Calculations on a Va_Si-Va_C pair in 3C-SiC (F-43m, no. 216) (3C polytype, charge 0, spin 1, about C3v symmetry, nucleus: C with 3 Si at 1.83 Å, with the most spin, mean of 3 alike) with HSE06 yield a smallest-magnitude principal component of the carbon-13 HFC tensor of 47.3 MHz, a ¹³C hyperfine tensor eigenvalue with the second-largest absolute value of 47.9 MHz, a ¹³C hyperfine principal value Azz (largest in magnitude) of 117 MHz and a core spin-polarisation contribution to the ¹³C Fermi contact term of -26.0 MHz.